First-principles data

Ag2PbO2 (space group C2/c), N substituting for O, 25% N
functional: PBE
remark: doubtful: the moment doesn't fit the electron count, so bands are partly filled on this k-mesh
net spin moment of the cell: 0.707 μB
largest spin moment on one atom: 0.238 μB